First-principles data

crystal	symmetry	theory	remark	result
ZrRhCoAl	F-43m	r²SCAN	not the ground state	ρ 7.779 g cm⁻³; ⟨d<sub>NN</sub>⟩ 2.688 Å; unit-cell parameter a 6.207 Å; avg. NN distance at the Rh site (8 neighbors) 2.688 Å
monoclinic Cd<sub>2</sub>HgSe<sub>2</sub>S	Cm, monoclinic	r²SCAN	-	ρ 6.106 g cm⁻³; ⟨d<sub>NN</sub>⟩ 2.597 Å; unit-cell parameter a 15.85 Å; cell length b 4.294 Å; lattice constant c 10.20 Å; conventional-cell β 105.4 degrees